Calculated properties

compound, space group, case, functional, remark, lowest zone-center optical phonon frequency (negative if imaginary) [cm^-1]
RhCoHgAl, F-43m, -, PBEsol, -, 165.8
tetrataenite (NiFe), -, uniaxial strain ε = +1.5% along [110], PBEsol, -, 207.7
C₁₀H₈Br₂Fe, P2₁, under an applied pressure of 3 GPa, r2SCAN+D3(BJ), -, 46.10
Pd2NiSi4, C2/m, -, PBEsol, doubtful: it relaxed to a cell whose proportions differ from the given one's by over 8%, 62.71
SnZn₅S₃TeSe₂, Cm, -, PET-OMat-S (machine-learned potential), -, 25.14
HgMg₇S₆Se₂, P3m1, -, PET-MAD-S 1.6 (machine-learned potential), -, 22.61
Fe₃Pt₂Ni₃, R3m, -, EAM (force field), -, 31.00
C₃H₃N₃S₃, P-1, -, rVV10, -, 22.94
PbBi2O6, P-31m, -, PBEsol, -, 71.65
Ba₂HfFeO₆, Fm-3m, -, r²SCAN, doubtful, 128.7
Cu₄Al₃, R3, -, PET-MAD-S 1.6 (machine-learned potential), -, 94.00
ZrAu₅Ag₂, I4/mmm, -, MACE-MPA-0 (machine-learned potential), -, 51.40
Ba₂Ca₂ZnCu, Amm2, -, PET-OMat-S (machine-learned potential), -, 44.91
Sc₃PtAu₂, P4/mmm, -, HSE06, -, 53.04
Rb₄CsH₅, R-3m, -, SevenNet-0 (machine-learned potential), -, 27.58
TaNb₂, Fd-3m, -, PET-OMat-S (machine-learned potential), -, 107.7
carbon disulfide (CS₂), Cmce, under an applied pressure of 1 GPa, rVV10, -, 48.24
MgSn2As2, Cmc21, -, PET-MAD-S 1.6 (machine-learned potential), -, 30.57
Au₂LiSb, P4/mmm, -, LDA, doubtful: it relaxed to a cell whose proportions differ from the given one's by over 8%, 63.51
FeCo3Ge, Cmcm, -, SevenNet-l3i5 (machine-learned potential), -, 61.62
InGa₃As₃Sb, P3m1, -, PET-MAD-S 1.6 (machine-learned potential), -, 41.88
nickel oxide (NiO), Fm-3m, -0.8% isotropic strain within the (001) plane, rigid-ion Morse (force field), not the ground state, 332.9
ZrMo₂ Laves phase, -, -, EAM (force field), -, 124.5
Cu₃In₂Sb, P4/mmm, -, PET-OMAD-S (machine-learned potential), doubtful: it relaxed to a cell whose proportions differ from the given one's by over 8%, -49.13
BaRhIrSn₂, I-4m2, -, HSE06, -, 87.68
Ni₃Co₄Pt₃, P3m1, -, MACE-MPA-0 (machine-learned potential), -, 35.01
Gd2Ni8GaGe, Immm, -, PET-OMat-S (machine-learned potential), -, 60.94
Cd₅Hg₂Se₂Te₅, R3m, -, SevenNet-l3i5+D3(BJ) (machine-learned potential), -, 13.14
Sr₂CoGe, R3m, -, PBEsol, -, 73.64
Al₂B₆N₅P₃, P3m1, -, SevenNet-0 (machine-learned potential), -, 71.22
Al₈P₅Bi₃, Amm2, -, PET-OMat-S (machine-learned potential), -, 32.66
La₂ScSn₂, Immm, -, SevenNet-l3i5 (machine-learned potential), -, 46.27